Simulation summary

1. germanium ad-atom on a single freestanding sheet of 2H-phase MoSe₂: dielectric-dependent range-separated hybrid r²SCAN (remark: such values missed their lab check) (2+/+) thermodynamic transition level above the valence band edge 0.43 eV, (2+/+) thermodynamic transition level below the conduction band edge 2.00 eV, defect level ε(+2/+1) with respect to the vacuum level -5.55 eV, (+/0) thermodynamic transition level above the valence band edge 1.04 eV, (+/0) thermodynamic transition level below the conduction band edge 1.40 eV, defect level ε(+1/0) with respect to the vacuum level -4.95 eV
2. monoclinic HfO₂, silicon-vacancy pair (Si_Hf–V_O), on the O site with 3 Hf neighbours at a mean 2.08 Å, net spin 0 μB at charge 0 and 1 μB at charge -1: HSE06 hybrid DFT (0/-) thermodynamic transition level above the valence band edge 4.57 eV, (0/-) thermodynamic transition level below the conduction band edge 1.15 eV
3. c-In₂O₃, molybdenum-fluorine pair (Mo_In–Fᵢ), in its lowest form at each charge: DD-r²SCAN (remark: not checked against measurements) (+/0) thermodynamic transition level above the valence band edge 2.86 eV, linear pressure coefficient of ε(+1/0) − E_VBM 1 meV/GPa, pressure dependence of the (+1/0) level depth below E_C, d(E_C − E_T)/dP 35 meV/GPa
4. Al₂MgO₄ spinel, bismuth substituting for magnesium: DD-RSH-CAM (remark: spin-orbit coupling matters here, and is left out; the carriers may be the host's own; a charge may not be stable; the host's gap may be too wide) (3+/2+) thermodynamic transition level above the valence band edge 2.21 eV, (3+/2+) thermodynamic transition level below the conduction band edge 7.03 eV